SrFe$_{2}$O$_{4}$ [Ama2] | PBE+U | total magnetic moment per atom 0.00 μB per atom
RbGaH$_{2}$ [Pnma] | an optimally tuned hybrid (PBE-based, with a spin-orbit correction) | min. direct gap minus E$_{g}$ (optimally tuned hybrid DFT) 0.10 eV